Simulation summary

Formula & Space group & Method & Remark & Result & lab value \\
\hline
TiCuSiP & #129 & RPA@r2SCAN & - & ΔH$_f$ -0.55 eV/atom & - \\
NaAlSiSe$_4$ & #82 & RPA@r2SCAN & - & ΔH$_f$ -0.96 eV/atom & - \\
Fe$_7$Co$_5$PdNi & #99 & EAM (force field) & doubtful: it relaxed to a cell whose proportions differ from the given one's by over 8% & C$_{44}$ 117.8 GPa; Poisson's ratio (Hill) 0.346; longitudinal sound velocity v$_l$ (polycrystalline) 5.414 km/s; polycrystalline shear wave velocity 2.626 km/s; θ$_D$^el 387.7 K & - \\
ZrZn2Sb & I-4m2 & PET-OMAD-S (machine-learned potential) & - & bulk modulus B 98 GPa & - \\
Lu4ScCd5 & P4/mmm & PET-OMat-S (machine-learned potential) & - & mean atomic volume 24.2 Å³/atom & - \\
Ca$_2$BiInS$_5$ & #36 & HSE06 & - & length of lattice vector a 3.966 angstrom; lattice constant b 17.45 angstrom; cell length c 12.26 angstrom; crystallographic density D$_x$ 4.417 g/cm³; average nearest-neighbor distance ⟨d$_{NN}$⟩ 2.626 angstrom; shortest S–neighbor distance in the first coordination shell 2.394 angstrom & - \\
α-PbO2-type germania & #60 & PBEsol & - & theoretical bandgap 1.90 eV & GeO2 (rutile, P42/mnm): band gap 4.68 eV \\
RuPd$_3$Ir$_2$Si$_3$ & #8 & PET-OMat-S (machine-learned potential) & - & ΔH$_f$ -0.51 eV/atom & - \\